First-principles data

## amorphous HfO2 with 6.7 OH per nm², tetrakis(dimethylamido)hafnium adsorbed on a full inhibitor layer of (dimethylamino)dimethyl(3,3,3-trifluoropropyl)silane (bound by SiMe2(C2H4CF3)(NMe2) + H* → SiC5H10F3* + C2H7N; 1.7 per nm²), less one molecule per cell,, 1.19 nm² cell
transition-state theory on ωB97M-V//r²SCAN+rVV10 results
remark: not checked against measurements; one patch of a glass that a learned potential made; with estimated vibrations
Arrhenius activation energy of molecular desorption (250 °C): 1.30 eV
log10 of the rate constant of molecular desorption in s⁻¹ (150 °C): 3.6
log10 of the rate constant of molecular desorption in s⁻¹ (250 °C): 6.6
log10 of the rate constant of molecular desorption in s⁻¹ (350 °C): 8.6